Computed values

r²SCAN gives monoclinic Ti2HfTaC2N2 [#12] a formation energy of -1.39 eV/atom.